According to r²SCAN, a neutral P interstitial in PdPS (space group P2_13, cubic) (simulation box of 24 atoms) has a maximum host-atom displacement Δr_max of 1.480 Å. At the r²SCAN level, a neutral Cr interstitial in K2NaCrH6 (space group Fm-3m, cubic) (simulation box of 30 atoms) shows a maximum host-atom displacement Δr_max of 0.643 Å. At the r²SCAN level, a neutral C interstitial in Ta3MoC2 (space group P3m1) (24-atom cell) shows a maximum host-atom displacement Δr_max of 0.131 Å. According to r²SCAN, a neutral Al interstitial in LaCu4Al8 (space group Immm, orthorhombic) (simulation box of 26 atoms) (remark: doubtful: a label or description may not fit the structure that was computed) has a maximum host-atom displacement Δr_max of 2.507 Å. At the r²SCAN level, neutral O at an interstitial site in HfZrAu2 (space group P4mm, tetragonal) (simulation box of 32 atoms) shows a maximum host-atom displacement Δr_max of 0.091 Å. At the r²SCAN level, a neutral Li interstitial in LiBa3Ru2O9 (space group P-3m1, trigonal) (simulation box of 30 atoms) shows a maximum host-atom displacement Δr_max of 0.984 Å. According to r²SCAN, neutral O at an interstitial site in Ag12CuIn3 (space group P4/mmm, tetragonal) (simulation box of 32 atoms) has a maximum host-atom displacement Δr_max of 0.289 Å. At the rVV10 level, a neutral Se interstitial in Sn4GeSSe9 (space group P1, triclinic) (simulation box of 30 atoms) shows a maximum host-atom displacement Δr_max of 0.957 Å. At the r²SCAN level, a neutral Ga interstitial in InGa4AsSb4 (space group R3m, rhombohedral) (simulation box of 30 atoms) shows a maximum host-atom displacement Δr_max of 0.192 Å. At the r²SCAN level, a neutral vacancy on the Ga sublattice (next to 2 N) in Ga4NPAs2 (space group Amm2, orthorhombic) (simulation box of 32 atoms) shows a maximum host-atom displacement Δr_max of 0.576 Å. At the r²SCAN level, a neutral Y interstitial in Y8InSn5 (space group I-4) (28-atom cell) shows a maximum host-atom displacement Δr_max of 0.339 Å. At the r²SCAN level, neutral H at an interstitial site in K3CoN6O12 (space group Fm-3, cubic) (simulation box of 44 atoms) shows a maximum host-atom displacement Δr_max of 0.485 Å. According to r²SCAN, neutral H at an interstitial site in Ti2IrGe2 (space group P4/mnc, tetragonal) (simulation box of 40 atoms) has a maximum host-atom displacement Δr_max of 0.105 Å. At the r²SCAN level, neutral O at an interstitial site in Zr8CN7 (space group P4/mmm, tetragonal) (simulation box of 32 atoms) shows a maximum host-atom displacement Δr_max of 0.293 Å. According to r²SCAN, a neutral vacancy on the Ir sublattice in Ta2IrGa3 (space group P6_3/mmc, hexagonal) (simulation box of 36 atoms) has a maximum host-atom displacement Δr_max of 0.233 Å. At the r²SCAN level, a neutral K interstitial in K2IrBr6 (space group Fm-3m, cubic) (simulation box of 36 atoms) shows a maximum host-atom displacement Δr_max of 1.460 Å.